Computed values

Calculations on the isolated neutral Ca–Zr diatomic system (lowest electronic state found, relative to the separate atoms) with scalar-relativistic MP2 (remark: not checked against measurements; less sure, as one determinant describes the pair poorly) yield a pair potential V(r) at r = 2.2 Å of 1.393 eV and a pair potential V(r) at r = 2.4 Å of 0.859 eV.
With scalar-relativistic ωB97M-V, we obtain for the isolated neutral Mg–Al diatomic system (lowest electronic state found, relative to the separate atoms) (remark: not checked against measurements) a pair potential V(r) at r = 1.4 Å of 12.98 eV, a pair potential V(r) at r = 1.5 Å of 9.947 eV, a pair potential V(r) at r = 1.6 Å of 7.600 eV, a pair potential V(r) at r = 1.8 Å of 4.391 eV, a pair potential V(r) at r = 2 Å of 2.217 eV and a pair potential V(r) at r = 2.2 Å of 0.927 eV.
With scalar-relativistic PBE0, we obtain for an isolated pair of neutral C and Tc atoms (lowest electronic state found, relative to the separate atoms) (remark: not checked against measurements) a pair potential V(r) at r = 1 Å of 27.64 eV, a pair potential V(r) at r = 1.1 Å of 12.47 eV, a pair potential V(r) at r = 1.2 Å of 3.749 eV, a pair potential V(r) at r = 1.3 Å of -1.324 eV and a pair potential V(r) at r = 1.4 Å of -4.174 eV.
Calculations on the isolated neutral H–Zr diatomic system (lowest electronic state found, relative to the separate atoms) with scalar-relativistic ωB97M-V (remark: not checked against measurements) yield a pair potential V(r) at r = 0.05 Å of 7663.7 eV, a pair potential V(r) at r = 0.07 Å of 4800.5 eV, a pair potential V(r) at r = 0.1 Å of 2816.1 eV, a pair potential V(r) at r = 0.125 Å of 1958.9 eV, a pair potential V(r) at r = 0.15 Å of 1423.2 eV and a pair potential V(r) at r = 0.2 Å of 825.4 eV.
Calculations on the isolated neutral Cd–Tl diatomic system (lowest electronic state found, relative to the separate atoms) with scalar-relativistic ωB97M-V (remark: not checked against measurements; lacks spin-orbit coupling, which matters here) yield a pair potential V(r) at r = 2 Å of 5.145 eV, a pair potential V(r) at r = 2.2 Å of 2.115 eV, a pair potential V(r) at r = 2.4 Å of 0.745 eV, a pair potential V(r) at r = 2.6 Å of 0.137 eV and a pair potential V(r) at r = 2.8 Å of -0.116 eV.
With scalar-relativistic ωB97M-V, we obtain for the isolated neutral Be–Mo diatomic system (lowest electronic state found, relative to the separate atoms) (remark: not checked against measurements) a pair potential V(r) at r = 0.35 Å of 1020.4 eV, a pair potential V(r) at r = 0.4 Å of 720.6 eV, a pair potential V(r) at r = 0.45 Å of 520.4 eV, a pair potential V(r) at r = 0.5 Å of 384.5 eV, a pair potential V(r) at r = 0.6 Å of 222.8 eV and a pair potential V(r) at r = 0.7 Å of 135.6 eV.
With scalar-relativistic r2SCAN, we obtain for the isolated neutral Sb–Lu diatomic system (lowest electronic state found, relative to the separate atoms) (remark: not checked against measurements) a pair potential V(r) at r = 0.4 Å of 8019.2 eV, a pair potential V(r) at r = 0.45 Å of 5510.6 eV, a pair potential V(r) at r = 0.5 Å of 3897.4 eV, a pair potential V(r) at r = 0.6 Å of 2106.6 eV, a pair potential V(r) at r = 0.7 Å of 1203.8 eV and a pair potential V(r) at r = 0.8 Å of 707.4 eV.
With scalar-relativistic r2SCAN, we obtain for the isolated neutral Zn–Re diatomic system (lowest electronic state found, relative to the separate atoms) (remark: not checked against measurements; lacks spin-orbit coupling, which matters here) a pair potential V(r) at r = 1.6 Å of 11.48 eV, a pair potential V(r) at r = 1.8 Å of 4.744 eV, a pair potential V(r) at r = 2 Å of 1.672 eV, a pair potential V(r) at r = 2.2 Å of 0.371 eV, a pair potential V(r) at r = 2.4 Å of -0.026 eV and a pair potential V(r) at r = 2.6 Å of -0.187 eV.
With scalar-relativistic LDA, we obtain for the isolated neutral Ge–Se diatomic system (lowest electronic state found, relative to the separate atoms) (remark: not checked against measurements) a pair potential V(r) at r = 2 Å of -6.096 eV.
With scalar-relativistic LDA, we obtain for the isolated neutral La–Lu diatomic system (lowest electronic state found, relative to the separate atoms) (remark: not checked against measurements) a pair potential V(r) at r = 1.5 Å of 32.02 eV, a pair potential V(r) at r = 1.6 Å of 20.42 eV, a pair potential V(r) at r = 1.8 Å of 7.631 eV, a pair potential V(r) at r = 2 Å of 1.445 eV, a pair potential V(r) at r = 2.2 Å of -1.131 eV and a pair potential V(r) at r = 2.4 Å of -2.063 eV.
Calculations on the isolated neutral Ag–Hf diatomic system (lowest electronic state found, relative to the separate atoms) with scalar-relativistic ωB97M-V (remark: not checked against measurements) yield a pair potential V(r) at r = 0.9 Å of 391.1 eV and a pair potential V(r) at r = 1 Å of 238.7 eV.
With scalar-relativistic LDA, we obtain for the isolated neutral O–Lu diatomic system (lowest electronic state found, relative to the separate atoms) (remark: not checked against measurements) a pair potential V(r) at r = 0.5 Å of 827.4 eV, a pair potential V(r) at r = 0.6 Å of 449.9 eV, a pair potential V(r) at r = 0.7 Å of 247.1 eV, a pair potential V(r) at r = 0.8 Å of 136.3 eV, a pair potential V(r) at r = 0.9 Å of 74.96 eV and a pair potential V(r) at r = 1 Å of 40.63 eV.